DFT results

OH-terminated α-cristobalite SiO2(101) with 4.9 single Si-OH groups per nm², loss peak (mostly the O-H stretch of OH bonded to Zr; the lower in wavenumber of 2 such) in the infrared difference spectrum (after less before, reacting groups only, field normal to the surface, 20 cm-1 line width) of the step Zr-O-H* + HfCl4 → Zr-O-HfCl3* + HCl (earlier: ZrCl4 binds at O-H and loses Cl as HCl, then H2O replaces the grafted group's Cl with OH, releasing HCl (three times)), slab model with a cell area of 1.6 nm²
functional: r2SCAN+rVV10
remark: not checked against measurements; the product may have lower forms
lost infrared intensity, normalised to one cell and quoted for a single line of matching height: 19 km/mol

hydroxylated monoclinic HfO2(-111) with terminal and bridging OH densities of 2.3 and 2.3 nm⁻² respectively, loss peak (mostly the O-H stretch of OH bonded to Hf) in the infrared difference spectrum (after less before, reacting groups only, field normal to the surface, 20 cm-1 line width) of the step O-H* + Si(nPr)Cl3 → O-Si(nPr)Cl2* + HCl, slab model with a cell area of 1.3 nm²
functional: r2SCAN+rVV10
remark: not checked against measurements; the product may have lower forms
lost infrared intensity, normalised to one cell and quoted for a single line of matching height: 13 km/mol